| crystal | symmetry | system | method | result | experimental value |
|---|---|---|---|---|---|
| L12 FePd$_{3}$ | - | Mo$_{Fe}$ defect, 1 in 8 | r2SCAN | density of states within about 0.4 eV of the Fermi energy 0.713 states/eV per atom; DOS spin polarization near E$_{F}$ -39.97 %; largest local spin magnetic moment μ$_{spin}$ 3.646 μB | - |
| MgZr$_{2}$As$_{2}$ | P4/mbm | Sc$_{Zr}$ defect, 1 in 12 | r2SCAN | density of states within about 0.4 eV of the Fermi energy 0.440 states/eV per atom | - |
| Fe3Ga | Pm-3n | - | PBEsol | density of states within about 0.4 eV of the Fermi energy 0.735 states/eV per atom; DOS spin polarization near E$_{F}$ -5.16 %; largest local spin magnetic moment μ$_{spin}$ 2.223 μB | Fe3Ga (Fm-3m): ordered moment 2.18 μB (for Fe, 298 K, site D) |
| NbW$_{5}$Mo$_{2}$ | I4/mmm | v$_{W}^{×}$ defect (next to 8 W), 32-atom cell | PBEsol | density of states within about 0.4 eV of the Fermi energy 0.528 states/eV per atom | - |
| Zr3GaN2 | P63/mmc | - | PBEsol | density of states within about 0.4 eV of the Fermi energy 0.443 states/eV per atom | - |
| anti-ThCr2Si2-type La$_{2}$BiO$_{2}$ | - | Re$_{Bi}$ defect, 1 in 5 | PBEsol | density of states within about 0.4 eV of the Fermi energy 0.258 states/eV per atom; DOS spin polarization near E$_{F}$ -37.69 %; net spin magnetisation per cell 2.97 μB; largest local spin magnetic moment μ$_{spin}$ 2.175 μB | - |
| Ta$_{2}$V$_{3}$Sn | P6$_{3}$/mmc | H$_{i}^{×}$ defect, 36-atom cell | HISS | density of states within about 0.4 eV of the Fermi energy 0.722 states/eV per atom | - |
| MgCdGa7 | Imm2 | - | WC | density of states within about 0.4 eV of the Fermi energy 0.364 states/eV per atom | - |
| K2NiF4-type SRO214 | - | Y$_{Ru}$ defect, 1 in 5 | r2SCAN | density of states within about 0.4 eV of the Fermi energy 0.419 states/eV per atom | - |
| Mn$_{3}$CuAl$_{4}$ | P4/mmm | v$_{Mn}^{×}$ defect (site 2 of 2), 32-atom cell | PBEsol | density of states within about 0.4 eV of the Fermi energy 0.518 states/eV per atom; DOS spin polarization near E$_{F}$ -30.37 %; net spin magnetisation per cell 23.98 μB; largest local spin magnetic moment μ$_{spin}$ 2.322 μB | - |
| Hf$_{2}$GaN | R3m | v$_{Ga}^{×}$ defect, 28-atom cell | HSE06 | density of states within about 0.4 eV of the Fermi energy 0.357 states/eV per atom | - |
| RuCu$_{3}$O$_{6}$ | R-3 | Fe$_{Ru}$ defect (site 2 of 2), 1 in 4 | r2SCAN | density of states within about 0.4 eV of the Fermi energy 0.402 states/eV per atom; DOS spin polarization near E$_{F}$ -20.04 %; net spin magnetisation per cell 3.953 μB; largest local spin magnetic moment μ$_{spin}$ 2.172 μB | - |